Calculated properties

TiN/HfO2 (1.8 nm)/SiO2 (0.7 nm) gate stack with 1 Al and 1 Zr in the cap plane, 3 vacancies in the oxygen plane and 4 vacancies in the contact plane; r²SCAN; transistor threshold voltage VTH 0.0782 V; log₁₀ of the gate current density Jg -2.92 A/cm²; effective work function 4.28 eV